Compound	Symmetry	System	Method	Remark	E_form [eV atom⁻¹]
Pt3Pd2Cu	P-3m1	-	HSE	doubtful: it includes the strain energy of another functional's geometry	-0.11
Rb4Au2O	C2/m	-	HSE	-	-0.50
Cs2InBiI6	Fm-3m	-	PET-OMat-S (machine-learned potential)	-	-1.04
TiMoSe4	C2/m	sheet, 1 layer	rev-vdW-DF2	doubtful: it includes the strain energy of another functional's geometry	-0.69
Zr2Ge	P-62m	-	DFT-LDA	doubtful: it includes the strain energy of another functional's geometry	-0.75
SrAuAs	I41md	-	GGA-PBEsol	-	-0.87
Zr5Zn	P4/mmm	-	HSE	doubtful: it includes the strain energy of another functional's geometry	-0.05
Cs4Pb3GeSb4	Cm	-	GGA-PBEsol	-	-0.29
Ni2Co3Ru5	Amm2	-	SevenNet-l3i5 (machine-learned potential)	-	0.13
OsSbTe	P21/c	-	HSE	doubtful: two programs disagree under PBEsol	-0.26
VMo3B4	Pm	-	optB88-vdW	doubtful: it includes the strain energy of another functional's geometry	-0.53
ordered Ba0.75Sr0.25	Cmcm	-	HSE	doubtful: it includes the strain energy of another functional's geometry	0.01
YRu4As6P6	R-3	-	vdW-DF3-opt2	doubtful: it includes the strain energy of another functional's geometry	-0.52
ordered Zn0.75Cd0.25S0.25Te0.75	R3m	-	r²SCAN	-	-0.61
BiIn2SbTe6	Pm	sheet, 1 layer	MACE-MPA-0 (machine-learned potential)	doubtful: it includes the strain energy of another functional's geometry	-0.23
Sc4SbAs3O12	R3m	-	MACE-MPA-0+D3(BJ) (machine-learned potential)	-	-2.56